Relaxed structures from a DFT study of NbP (I41md); NbAs-type structure, in tension along [001]

They can include metastable forms, forms that only their symmetry keeps from distorting, and reference structures, such as a clean host or a free molecule. Many lattices were held, and may come from another functional.

The crystal (NbP), relaxed in r2SCAN with its tensile strain held at 1% and its other strains free:
{"group": "I4_1md", "cell": {"a": 3.332, "c": 11.564}, "sites": [["Nb", "4a", 0, 0, 0.7502], ["P", "4a", 0, 0, 0.1668]]}

The crystal (NbP), relaxed in r2SCAN with its tensile strain held at 2.5% and its other strains free:
{"group": "I4_1md", "cell": {"a": 3.32, "c": 11.736}, "sites": [["Nb", "4a", 0, 0, 0.7506], ["P", "4a", 0, 0, 0.1664]]}

The crystal (NbP), relaxed in r2SCAN with its tensile strain held at 5% and its other strains free:
{"group": "I4_1md", "cell": {"a": 3.3, "c": 12.022}, "sites": [["Nb", "4a", 0, 0, 0.7511], ["P", "4a", 0, 0, 0.1659]]}

The crystal (NbP), relaxed in r2SCAN with its tensile strain held at 7.5% and its other strains free:
{"group": "I4_1md", "cell": {"a": 3.28, "c": 12.308}, "sites": [["Nb", "4a", 0, 0, 0.7516], ["P", "4a", 0, 0, 0.1654]]}

The crystal (NbP), relaxed in r2SCAN with its tensile strain held at 10% and its other strains free:
{"group": "I4_1md", "cell": {"a": 3.261, "c": 12.594}, "sites": [["Nb", "4a", 0, 0, 0.7521], ["P", "4a", 0, 0, 0.1649]]}

The crystal (NbP), relaxed in r2SCAN with its tensile strain held at 12.5% and its other strains free:
{"group": "I4_1md", "cell": {"a": 3.243, "c": 12.881}, "sites": [["Nb", "4a", 0, 0, 0.7524], ["P", "4a", 0, 0, 0.1646]]}

The crystal (NbP), relaxed in r2SCAN with its tensile strain held at 15% and its other strains free:
{"group": "I4_1md", "cell": {"a": 3.226, "c": 13.167}, "sites": [["Nb", "4a", 0, 0, 0.7527], ["P", "4a", 0, 0, 0.1643]]}

The crystal (NbP), relaxed in r2SCAN with its tensile strain held at 17.5% and its other strains free:
{"group": "I4_1md", "cell": {"a": 3.21, "c": 13.453}, "sites": [["Nb", "4a", 0, 0, 0.7528], ["P", "4a", 0, 0, 0.1642]]}

The crystal (NbP), relaxed in r2SCAN with its tensile strain held at 20% and its other strains free:
{"group": "I4_1md", "cell": {"a": 3.195, "c": 13.739}, "sites": [["Nb", "4a", 0, 0, 0.7529], ["P", "4a", 0, 0, 0.1641]]}

The crystal (NbP), relaxed in r2SCAN with its tensile strain held at 22.5% and its other strains free:
{"group": "I4_1md", "cell": {"a": 3.181, "c": 14.026}, "sites": [["Nb", "4a", 0, 0, 0.7529], ["P", "4a", 0, 0, 0.1641]]}

The crystal (NbP), relaxed in r2SCAN with its tensile strain held at 25% and its other strains free:
{"group": "I4_1md", "cell": {"a": 3.168, "c": 14.312}, "sites": [["Nb", "4a", 0, 0, 0.7527], ["P", "4a", 0, 0, 0.1643]]}

The crystal (NbP), relaxed in r2SCAN with its tensile strain held at 27.5% and its other strains free:
{"group": "I4_1md", "cell": {"a": 3.157, "c": 14.598}, "sites": [["Nb", "4a", 0, 0, 0.7526], ["P", "4a", 0, 0, 0.1644]]}

The crystal (NbP), relaxed in r2SCAN with its tensile strain held at 30% and its other strains free:
{"group": "I4_1md", "cell": {"a": 3.145, "c": 14.884}, "sites": [["Nb", "4a", 0, 0, 0.7522], ["P", "4a", 0, 0, 0.1648]]}

The crystal (NbP), relaxed in r2SCAN with its tensile strain held at 35% and its other strains free:
{"group": "I4_1md", "cell": {"a": 3.125, "c": 15.457}, "sites": [["Nb", "4a", 0, 0, 0.7516], ["P", "4a", 0, 0, 0.1654]]}

The crystal (NbP), relaxed in r2SCAN with its tensile strain held at 37.5% and its other strains free:
{"group": "I4_1md", "cell": {"a": 3.113, "c": 15.743}, "sites": [["Nb", "4a", 0, 0, 0.7512], ["P", "4a", 0, 0, 0.1658]]}

The crystal (NbP), relaxed in r2SCAN with its tensile strain held at 32.5% and its other strains free:
{"group": "I4_1md", "cell": {"a": 3.135, "c": 15.17}, "sites": [["Nb", "4a", 0, 0, 0.7519], ["P", "4a", 0, 0, 0.1651]]}

The crystal (NbP), relaxed in PBEsol with its tensile strain held at 1% and its other strains free:
{"group": "I4_1md", "cell": {"a": 3.313, "c": 11.402}, "sites": [["Nb", "4a", 0, 0, 0.7499], ["P", "4a", 0, 0, 0.1671]]}

The crystal (NbP), relaxed in PBEsol with its tensile strain held at 2.5% and its other strains free:
{"group": "I4_1md", "cell": {"a": 3.301, "c": 11.571}, "sites": [["Nb", "4a", 0, 0, 0.7504], ["P", "4a", 0, 0, 0.1666]]}

The crystal (NbP), relaxed in PBEsol with its tensile strain held at 5% and its other strains free:
{"group": "I4_1md", "cell": {"a": 3.28, "c": 11.853}, "sites": [["Nb", "4a", 0, 0, 0.7511], ["P", "4a", 0, 0, 0.1659]]}

The crystal (NbP), relaxed in PBEsol with its tensile strain held at 7.5% and its other strains free:
{"group": "I4_1md", "cell": {"a": 3.26, "c": 12.136}, "sites": [["Nb", "4a", 0, 0, 0.7517], ["P", "4a", 0, 0, 0.1653]]}

The crystal (NbP), relaxed in PBEsol with its tensile strain held at 10% and its other strains free:
{"group": "I4_1md", "cell": {"a": 3.239, "c": 12.418}, "sites": [["Nb", "4a", 0, 0, 0.7523], ["P", "4a", 0, 0, 0.1647]]}

The crystal (NbP), relaxed in PBEsol with its tensile strain held at 12.5% and its other strains free:
{"group": "I4_1md", "cell": {"a": 3.219, "c": 12.7}, "sites": [["Nb", "4a", 0, 0, 0.7528], ["P", "4a", 0, 0, 0.1642]]}

The crystal (NbP), relaxed in PBEsol with its tensile strain held at 15% and its other strains free:
{"group": "I4_1md", "cell": {"a": 3.2, "c": 12.982}, "sites": [["Nb", "4a", 0, 0, 0.7531], ["P", "4a", 0, 0, 0.1639]]}

The crystal (NbP), relaxed in PBEsol with its tensile strain held at 17.5% and its other strains free:
{"group": "I4_1md", "cell": {"a": 3.183, "c": 13.265}, "sites": [["Nb", "4a", 0, 0, 0.7534], ["P", "4a", 0, 0, 0.1636]]}

The crystal (NbP), relaxed in PBEsol with its tensile strain held at 20% and its other strains free:
{"group": "I4_1md", "cell": {"a": 3.166, "c": 13.547}, "sites": [["Nb", "4a", 0, 0, 0.7536], ["P", "4a", 0, 0, 0.1634]]}

The crystal (NbP), relaxed in PBEsol with its tensile strain held at 22.5% and its other strains free:
{"group": "I4_1md", "cell": {"a": 3.15, "c": 13.829}, "sites": [["Nb", "4a", 0, 0, 0.7538], ["P", "4a", 0, 0, 0.1632]]}

The crystal (NbP), relaxed in PBEsol with its tensile strain held at 25% and its other strains free:
{"group": "I4_1md", "cell": {"a": 3.135, "c": 14.111}, "sites": [["Nb", "4a", 0, 0, 0.7538], ["P", "4a", 0, 0, 0.1632]]}

The crystal (NbP), relaxed in PBEsol with its tensile strain held at 27.5% and its other strains free:
{"group": "I4_1md", "cell": {"a": 3.12, "c": 14.393}, "sites": [["Nb", "4a", 0, 0, 0.7538], ["P", "4a", 0, 0, 0.1632]]}

The crystal (NbP), relaxed in PBEsol with its tensile strain held at 30% and its other strains free:
{"group": "I4_1md", "cell": {"a": 3.106, "c": 14.676}, "sites": [["Nb", "4a", 0, 0, 0.7537], ["P", "4a", 0, 0, 0.1633]]}

The crystal (NbP), relaxed in PBEsol with its tensile strain held at 32.5% and its other strains free:
{"group": "I4_1md", "cell": {"a": 3.092, "c": 14.958}, "sites": [["Nb", "4a", 0, 0, 0.7536], ["P", "4a", 0, 0, 0.1634]]}

The crystal (NbP), relaxed in PBEsol with its tensile strain held at 37.5% and its other strains free:
{"group": "I4_1md", "cell": {"a": 3.059, "c": 15.522}, "sites": [["Nb", "4a", 0, 0, 0.7536], ["P", "4a", 0, 0, 0.1634]]}

The crystal (NbP), relaxed in PBEsol with its tensile strain held at 40% and its other strains free:
{"group": "I4_1md", "cell": {"a": 2.966, "c": 15.805}, "sites": [["Nb", "4a", 0, 0, 0.7576], ["P", "4a", 0, 0, 0.1594]]}

The crystal (NbP), relaxed in PBEsol with its tensile strain held at 35% and its other strains free:
{"group": "I4_1md", "cell": {"a": 3.075, "c": 15.24}, "sites": [["Nb", "4a", 0, 0, 0.7537], ["P", "4a", 0, 0, 0.1633]]}

The crystal (NbP), relaxed in RPBE with its tensile strain held at 1% and its other strains free:
{"group": "I4_1md", "cell": {"a": 3.353, "c": 11.602}, "sites": [["Nb", "4a", 0, 0, 0.7501], ["P", "4a", 0, 0, 0.1669]]}

The crystal (NbP), relaxed in RPBE with its tensile strain held at 2.5% and its other strains free:
{"group": "I4_1md", "cell": {"a": 3.34, "c": 11.774}, "sites": [["Nb", "4a", 0, 0, 0.7505], ["P", "4a", 0, 0, 0.1665]]}

The crystal (NbP), relaxed in RPBE with its tensile strain held at 5% and its other strains free:
{"group": "I4_1md", "cell": {"a": 3.32, "c": 12.061}, "sites": [["Nb", "4a", 0, 0, 0.7511], ["P", "4a", 0, 0, 0.1659]]}

The crystal (NbP), relaxed in RPBE with its tensile strain held at 7.5% and its other strains free:
{"group": "I4_1md", "cell": {"a": 3.3, "c": 12.348}, "sites": [["Nb", "4a", 0, 0, 0.7517], ["P", "4a", 0, 0, 0.1653]]}

The crystal (NbP), relaxed in RPBE with its tensile strain held at 10% and its other strains free:
{"group": "I4_1md", "cell": {"a": 3.28, "c": 12.635}, "sites": [["Nb", "4a", 0, 0, 0.7521], ["P", "4a", 0, 0, 0.1649]]}

The crystal (NbP), relaxed in RPBE with its tensile strain held at 12.5% and its other strains free:
{"group": "I4_1md", "cell": {"a": 3.261, "c": 12.922}, "sites": [["Nb", "4a", 0, 0, 0.7525], ["P", "4a", 0, 0, 0.1645]]}

The crystal (NbP), relaxed in RPBE with its tensile strain held at 15% and its other strains free:
{"group": "I4_1md", "cell": {"a": 3.244, "c": 13.21}, "sites": [["Nb", "4a", 0, 0, 0.7528], ["P", "4a", 0, 0, 0.1642]]}

The crystal (NbP), relaxed in RPBE with its tensile strain held at 17.5% and its other strains free:
{"group": "I4_1md", "cell": {"a": 3.228, "c": 13.497}, "sites": [["Nb", "4a", 0, 0, 0.753], ["P", "4a", 0, 0, 0.164]]}

The crystal (NbP), relaxed in RPBE with its tensile strain held at 20% and its other strains free:
{"group": "I4_1md", "cell": {"a": 3.213, "c": 13.784}, "sites": [["Nb", "4a", 0, 0, 0.7531], ["P", "4a", 0, 0, 0.1639]]}

The crystal (NbP), relaxed in RPBE with its tensile strain held at 22.5% and its other strains free:
{"group": "I4_1md", "cell": {"a": 3.198, "c": 14.071}, "sites": [["Nb", "4a", 0, 0, 0.7531], ["P", "4a", 0, 0, 0.1639]]}

The crystal (NbP), relaxed in RPBE with its tensile strain held at 25% and its other strains free:
{"group": "I4_1md", "cell": {"a": 3.186, "c": 14.358}, "sites": [["Nb", "4a", 0, 0, 0.7531], ["P", "4a", 0, 0, 0.1639]]}

The crystal (NbP), relaxed in RPBE with its tensile strain held at 27.5% and its other strains free:
{"group": "I4_1md", "cell": {"a": 3.172, "c": 14.645}, "sites": [["Nb", "4a", 0, 0, 0.7528], ["P", "4a", 0, 0, 0.1642]]}

The crystal (NbP), relaxed in RPBE with its tensile strain held at 30% and its other strains free:
{"group": "I4_1md", "cell": {"a": 3.161, "c": 14.933}, "sites": [["Nb", "4a", 0, 0, 0.7526], ["P", "4a", 0, 0, 0.1644]]}

The crystal (NbP), relaxed in RPBE with its tensile strain held at 35% and its other strains free:
{"group": "I4_1md", "cell": {"a": 3.141, "c": 15.507}, "sites": [["Nb", "4a", 0, 0, 0.7519], ["P", "4a", 0, 0, 0.1651]]}

The crystal (NbP), relaxed in RPBE with its tensile strain held at 37.5% and its other strains free:
{"group": "I4_1md", "cell": {"a": 3.13, "c": 15.794}, "sites": [["Nb", "4a", 0, 0, 0.7515], ["P", "4a", 0, 0, 0.1655]]}

The crystal (NbP), relaxed in RPBE with its tensile strain held at 32.5% and its other strains free:
{"group": "I4_1md", "cell": {"a": 3.151, "c": 15.22}, "sites": [["Nb", "4a", 0, 0, 0.7523], ["P", "4a", 0, 0, 0.1647]]}
